Computed values

r²SCAN run on Zr3Al3C (zirconium aluminum carbide) in Fd-3m finished: modulus of rigidity = 84 GPa, elastic modulus (E) = 209 GPa
PBEsol run on Mo6B5 (molybdenum boride) in Amm2 finished: modulus of rigidity = 181 GPa, elastic modulus (E) = 456 GPa